crystal, symmetry, method, magnetic moment per atom [μB per atom]
Np₂Rh₂In, "P4/mbm, tetragonal", WC+SOC, 1.16